When tetragonal thallium indium ditelluride is calculated with r2SCAN meta-GGA, the electronic permittivity by r2SCAN is 11.21.